Formula	Symmetry	Case	Method	min. optical phonon freq. at Γ (imag. as negative) [cm^-1]
hcp Mg	-	-2.4% isotropic strain within the (11-20) plane	MACE-MPA-0 (machine-learned potential)	121.3
Nb2ZrSnS8	P3m1	-	PBE+D3(BJ)	23.84
akimotoite (MgSiO3)	R-3	-	MACE-MPA-0 (machine-learned potential)	265.5
MoWTe4	-	sheet	PET-MAD-S 1.6 (machine-learned potential)	65.09
ordered Sn0.5Ge0.5Te	R-3m	+2.4% isotropic strain within the (0001) plane	GGA-PBEsol	-61.71
Au4NF	P-43m	at 5 GPa	GGA-PBEsol	14.89
ordered Al0.75In0.25N	P-43m	in the InGa3N4 lattice	GGA-PBE	188.5
zinc-blende MnN	-	+1% isotropic strain within the (110) plane	r2SCAN meta-GGA	506.1
AgNaFBr	R3m	-	GGA-PBEsol	44.23
AlGaAsSb	R3m	+2% strain along the [0001] axis, no transverse cell relaxation	PET-OMat-S (machine-learned potential)	60.33
TaGa	Cmmm	-	GGA-PBE	39.44
BaB6	Pm-3m	+3% isotropic strain within the (111) plane	revPBE+D3(BJ)	168.8
ordered Si0.5Ge0.5	P-3m1	(11-20) biaxial strain, ε_∥ = +2.4%, ε_⊥ = 0	GFN1-xTB (tight binding)	74.34
Sc3BBi	Pm-3m	-	GGA-PBEsol	112.4
rutile GeO2	-	+2.25% shear, axes [100] and [001]	GGA-PBE	151.1
Ba3MgNb2O9	P-3m1	-	r2SCAN meta-GGA	99.16